DFT results

| compound | symmetry | system | method | remark | result |
|---|---|---|---|---|---|
| AlB2-type YB2 | P6/mmm | - | DFT-r2SCAN | without LO-TO splitting | highest zone-center phonon 610 cm⁻¹ |
| AuSbSn | F-43m | - | DFT-r2SCAN | without LO-TO splitting | highest zone-center phonon 89 cm⁻¹ |
| BaCdW2O8 | I-4m2 | - | r²SCAN+rVV10 | doubtful | hole mass (harmonic mean over directions) 2.374 m_e |
| ordered Mg0.6Zn0.4Se0.2Te0.8 | R3m | - | DFT-HSE06 | - | formation energy -0.88 eV per atom |
| F6Fe2Sr | P-31m | - | DFT-r2SCAN | - | volume 14.5 Å³ per atom |
| ordered InSn0.5Ge0.5Se2 | P2/m | - | DFT-HSE06 | - | formation energy -0.33 eV per atom |
| AgAu2Cu2 | C2/m | - | OFR2 | - | density of states within about 0.4 eV of the Fermi level 0.282 states/eV per atom |
| B2FePt3 | Fmm2 | - | AM05 | - | magnetic moment 0.43 μB per atom |
| FeIrP2Sr | I-4m2 | - | DFT-PBEsol | - | density of states within about 0.2 eV of the Fermi level 0.446 states/eV per atom; shear modulus (Hill average) 54.78 GPa; Young's modulus (Hill average) 139.1 GPa; elastic constant C11 239.8 GPa; elastic constant C12 90.47 GPa; elastic constant C13 58.30 GPa |
| ordered In0.75Al0.25Sb | I-42m | - | B3LYP | - | computed smallest direct gap 1.066 eV |
| PtTe5 | Cmmm | at 1.5 GPa | r²SCAN+rVV10 | - | volume 28.5 Å³ per atom |
| CdMg5S2Se3Te | Pmm2 | - | DFT-PBEsol | - | longitudinal speed of sound in a polycrystal 5.198 km/s; transverse speed of sound in a polycrystal 3.030 km/s; elastic Debye temperature 365.0 K |